{"compound": "C38H22", "space_group": "P2_1/c", "system": "under 2 GPa", "method": "r2SCAN+D3(BJ)", "remark": "doubtful: the cell isn't fully relaxed", "reciprocal of the direction-averaged inverse hole effective mass [m_e]": 2.197}
{"compound": "Cs5AgO2Te", "space_group": "P4/mmm", "method": "PBEsol", "remark": "doubtful", "reciprocal of the direction-averaged inverse hole effective mass [m_e]": 1.568}